DFT results

Compound; Symmetry; System; Functional; Computed band gap Eg [eV]
Fe4TiLaSi4; C2/m; +3% uniaxial strain along [010]; BLYP; 0.00
PdPtAsI; -; sheet; DFT-PBEsol; 0.00